Calculations on a neutral Sn-on-Cu antisite defect (site 5 of 5) in trigonal AuCu5Sn3Bi3 (#156) (supercell size: 36 atoms) with r2SCAN yield a mean outward shift of the defect site's first shell of neighbours of 0.187 Å and a largest shift of a host atom of 0.224 Å. Calculations on a sheet of CdI2-type silicon disulfide (2L) with rVV10 yield an electron affinity of 5.26 eV. Calculations on a neutral Sc-on-Y antisite (site 3 of 4) in YScN2 (Pmm2) (32-atom cell, from the pure elements) with PET-OMat-S (machine-learned potential) yield a defect formation energy of -0.29 eV. Calculations on the (110) surface plane of orthorhombic sodium peroxide (#64) (6.4 Å thin film) with PBEsol yield an ionization potential of 3.16 eV. With HSE06, we obtain for the (010) surface of LaO2 (Amm2) (3.7 Å film) a surface energy of 0.71 J/m². With HSE06, we obtain for tetragonal Fr4HfTe4 (#121) (remark: doubtful: it includes the strain energy of another functional's geometry) an energy of formation of -1.14 eV per atom. Calculations on Fe3Al2Ge (P63/mmc) with PBEsol+DMFT yield a largest lasting moment of a d shell in the paramagnet of 1.203 μB, a largest instantaneous moment of a d shell of 2.021 μB and a mass enhancement of the quasiparticles of 3.099. With TM, we obtain for a neutral interstitial C atom in orthorhombic Ta6NbMo (#65) (32-atom supercell, referenced to the pure elements) (remark: doubtful: it includes the strain energy of another functional's geometry) a defect formation energy of -1.19 eV. With r2SCAN, we obtain for Ca substituting for Ba in BaIrGe (P213) (1 in 8) a density of states within about 0.4 eV of the Fermi level of 0.515 states/eV per atom. With PBEsol, we obtain for Hg2Zn3Se3STe (Pm) an energy of formation of -0.40 eV per atom. With PET-OMAD-S+D3(BJ) (machine-learned potential), we obtain for orthorhombic Na3BaCa2Sb2Bi (#38) a transverse speed of sound in a polycrystal of 2.215 km/s and an elastic Debye temperature of 238.6 K. With r2SCAN, we obtain for Cd4Sn4Se5STe2 (I4mm) a computed band gap of 0.00 eV. With PET-MAD-S 1.6 (machine-learned potential), we obtain for ZrTi7Se8 (Cm) a shear modulus (Hill average) of 61.55 GPa, a Young's modulus (Hill average) of 152.3 GPa, a highest zone-centre vibration of the computed cell of 298.6 cm⁻¹, a Poisson's ratio (Hill average) of 0.238, a longitudinal speed of sound in a polycrystal of 5.408 km/s and a transverse speed of sound in a polycrystal of 3.173 km/s. With HISS, we obtain for Zr3Nb2MoN6 (P-6m2) a density of states within about 0.4 eV of the Fermi level of 0.310 states/eV per atom. With SCAN+rVV10, we obtain for the (100) surface plane of orthorhombic K3H2F (#71) (9.7 Å thin film) (remark: doubtful: it includes the strain energy of another functional's geometry) a surface energy of 0.42 J/m². With PBEsol, we obtain for a Ca dopant on a Mn site (5-fold site) in tetragonal manganese(II) nitride (#139) (substitution level 1/24) a density of states within about 0.4 eV of the Fermi level of 0.608 states/eV per atom, a spin polarisation near the Fermi level of 5.24 %, a net spin moment of the cell of 2.894 μB and a largest spin moment on one atom of 2.580 μB.